According to r2SCAN, a (100)-oriented surface of Cs12Ag6Bi5AuCl36 (space group No. 12) has a surface energy per unit area of 0.17 J m-2.
At the r2SCAN level, the (112) surface of Cd2GeS4 (space group I-4) shows a surface energy per unit area of 0.52 J m-2.
At the r2SCAN level, a (113)-oriented surface of ScTiTaOs4Al (space group No. 123) shows a surface energy per unit area of 3.05 J m-2.
According to PBEsol, the (0001) surface of Zr11C10O2 (space group P-3m1) has a surface energy per unit area of 0.22 J m-2.